Simulation summary

Task: estimate the LAK on r2SCAN geometries result for an O atom (bonded to 1 In, 1 Ga and 1 Zn at 1.83 to 2.21 Å) in amorphous InGaZnO4 generated with a cooling rate of 3 K/ps (quenched sample no. 7, free of defects) (remark: such values missed their lab check; a learned potential made the glass).
Answer: quadrupole coupling C_Q of ¹⁷O 3.15 MHz